Simulation summary

With LDA, we obtain for a nanosheet of ordered AlSe0.5S0.5 an electron affinity of 4.02 eV.
Calculations on CrNF (#65) with MS2 yield a density of states within about 0.4 eV of the Fermi level of 0.208 states/eV per atom, a spin polarisation near the Fermi level of 90.43 % and a largest spin moment on one atom of 2.452 μB.
In experiments on CuGaO2 (phase not stated), the optical gap is 3.6 eV (direct absorption edge, at F and L points). With GW (G0W0@PBEsol), we obtain for 2H-copper(I) gallium oxide a calculated band gap of 1.88 eV.
Calculations on PtNiSi (#216) with rSCAN yield an energy of formation of -0.61 eV/atom.
With PBE+D3(BJ), we obtain for a sheet of WS2 (two layers, parallel, S over S) an electron affinity of 3.86 eV.
With r2SCAN, we obtain for Li2Al3Ag3 (#47) (1 + 1 superlattice) a density of 5.544 g/cm³, a mean distance to the nearest neighbour of 2.678 Å, a lattice constant a of 4.337 Å, a lattice constant b of 4.406 Å, a lattice constant c of 6.558 Å and a mean distance from Ag to its 12 nearest neighbours of 2.856 Å.
Calculations on MgCu2Sn (#194) with MACE-MPA-0 (machine-learned potential) yield a volume of 16.8 Å³/atom.
With PBE, we obtain for ordered Ba0.5Sr0.5Cd2As2 (#164) (1 + 1 superlattice) a volume of 27.4 Å³/atom.
With PET-MAD-S 1.6 (machine-learned potential), we obtain for Zr2TaTiSi4 (#6) (2 + 2 superlattice) a volume of 16.2 Å³/atom.
With PBEsol, we obtain for Hf2ZrSnH8 (R-3m) (2 + 2 superlattice) a volume of 9.9 Å³/atom.
Calculations on ordered VTa0.5Nb0.5O4 (#115) (1 + 1 superlattice) with r2SCAN yield a net moment of 0.33 μB/atom.
With PBEsol, we obtain for ordered Mg0.5Zn0.25Cd0.25Te (#115) (1 + 1 superlattice) an elastic constant C33 of 53.88 GPa, an elastic constant C44 of 18.86 GPa, a Poisson's ratio (Hill average) of 0.343, a longitudinal speed of sound in a polycrystal of 3.548 km/s, a transverse speed of sound in a polycrystal of 1.736 km/s and an elastic Debye temperature of 182.4 K.